Simulation summary

bare non-crystalline Al₂O₃, one impact of a neutral 25 eV Ar atom, normal incidence, impact line 0.79 Å from an O atom 0.6 Å below the top and 0.88 Å from an Al atom 1.2 Å below the top, slab at 0 K / r²SCAN molecular dynamics (remark: not checked against measurements; one trajectory, not a mean; a learned potential made the glass) / exit energy of the reflected Ar 1.69 eV / scattered Ar energy normalized to its incident energy 6.8 % / angle of reflection θ_r of Ar relative to the normal 52 ° / angular deflection of the scattered argon from its initial direction 128 °
initially bare Si(100), with buckled dimers (p(2×2)), after adding 13.5 F per nm², one impact of a neutral 25 eV Ar atom, incident along the normal, aimed at a point 0.1 Å from the highest atom, which is F, on a line that passes 0.10 Å from F 1.0 Å above the top and 1.01 Å from Si 0.2 Å below the top, slab at 0 K / r²SCAN molecular dynamics (remark: not checked against measurements; the slab is thin for this impact; one trajectory, not a mean) / exit energy of the reflected Ar 0.84 eV / scattered Ar energy normalized to its incident energy 3.4 % / angle of reflection θ_r of Ar relative to the normal 11 ° / angular deflection of the scattered argon from its initial direction 169 °